crystal & space group & case & theory & remark & result \\
\hline
wurtzite GaN & P6$_{3}$mc, #186 & Cd atom occupying a Ga lattice site complexed with a Mg atom occupying a Ga lattice site (CdGa–MgGa), charge -1, spin 1/2, about Cs symmetry, nucleus: N with 2 Ga at 1.91 Å, 1 Mg at 2.05 Å and 1 Cd at 2.25 Å, with the most spin & r2SCAN on HSE06 geometries & - & quadrupolar coupling constant C$_{Q}$ for nitrogen-14 4.02 MHz; N↑ − N↓ in the atom's Voronoi cell 0.548 electrons \\
wurtzite AlN & - & Be atom occupying an Al lattice site complexed with a Mg atom occupying an Al lattice site (BeAl–MgAl), charge -1, spin 1/2, about Cs symmetry, nucleus: N with 4 Al at 1.88 to 1.90 Å, 2.92 Å from the atom with the most spin, mean of 2 alike & PBEsol on HSE06 geometries & the sign means little, as η is near 1 & quadrupolar coupling constant C$_{Q}$ for nitrogen-14 0.17 MHz \\